* YScNpO6 in P-31c: r2SCAN meta-GGA nearest-neighbour bond length d(Np–O) 2.06 Å, nearest-neighbour bond length d(Sc–O) 2.11 Å, nearest-neighbour bond length d(Y–O) 2.31 Å
* Cs2RuO2F4 in C2/m: r2SCAN shifted to the HSE06 gap threshold energy for direct absorption of 1 per micrometer 3.23 eV, calculated absorption onset relative to the band gap 0.13 eV, threshold energy for direct absorption of 10 per micrometer 5.05 eV, direct optical absorption coefficient α at λ = 589 nm 0.00 per μm, theoretical maximum power conversion efficiency of a 0.5 μm thick solar cell from direct absorption 1.3 %